{"compound": "a-Ga-Zn-O (cation ratio Ga:Zn = 5:1)", "system": "Ga atom (bonded to 4 O; 2.76 Å from the defect) at an O vacancy (charge +2; the missing O was bonded to 3 Ga; nearest metals Ga at 2.2 Å, Ga at 2.4 Å, Ga at 2.5 Å, Ga at 2.5 Å and Ga at 2.8 Å)", "method": "DFT (r2SCAN)", "remark": "not checked against measurements; a learned potential made the glass; includes a lasting rearrangement of the glass; without the cell's charged background, about 0.2 eV higher per unit of positive charge; with the core hole its sign may differ", "initial-state Ga 1s binding energy relative to the average for gallium in the defect-free film [eV]": -0.05, "defect-induced initial-state shift in the Ga 1s binding energy of the same atom [eV]": -0.02}
{"compound": "α-cristobalite SiO2(101) slab bearing 4.9 single silanols (≡Si-OH) per square nanometer of surface", "system": "band of the antisymmetric Mo-Cl stretch of Cl bonded to Mo (mixed with the skeletal bend at Mo bonded to two Cl, N and two O; one mode per cell) at the reacting site after the step O-MoOCl3* + NH3 → O-MoOCl2(NH2)* + HCl (earlier: MoOCl4 binds at O-H and loses Cl as HCl), cell covering 1.6 square nanometres", "method": "DFT (PBEsol)", "remark": "such values missed their lab check in r2SCAN+rVV10; the product may have lower forms; less sure, as it couples to atoms that were held", "harmonic normal-mode frequency [cm⁻¹]": 302}